{"formula": "ZrCl2", "sg": "C2/m", "case": "temperature: 600, bands: hse06, doping: 20", "xc": "Boltzmann transport with scattering in proportion to the density of states (r2SCAN's bands fitted to HSE06's, with spin-orbit coupling)", "S (n-type, 10²⁰ cm⁻³, 600 K, τ ∝ 1/DOS) [uV/K]": -322, "Seebeck coefficient α at 600 K for 10²⁰ cm⁻³ hole doping with relaxation time τ ∝ 1/DOS [uV/K]": 221}
{"formula": "rock-salt InSe", "sg": "Fm-3m", "xc": "DFT-PBEsol", "line resistivity at 8 nm linewidth and 300 K (square cross-section) [μΩ cm]": 45.6}
{"formula": "Ag2GaSe2I", "sg": "Cc", "xc": "r2SCAN+rVV10", "conduction-band density of states effective mass [m_0]": 0.14, "electron effective mass in the lightest direction [m_0]": 0.12, "effective electron mass mn* in the direction of largest mass [m_0]": 0.17, "CB to CB+1 separation ΔE at the CBM k-point [eV]": 1.20, "valence-band DOS effective mass [m_0]": 0.94, "smallest principal effective mass of holes [m_0]": 0.30}
{"formula": "filled skutterudite Os4LaAs12", "xc": "DFT (r2SCAN)", "V/N [A^3/atom]": 18.6}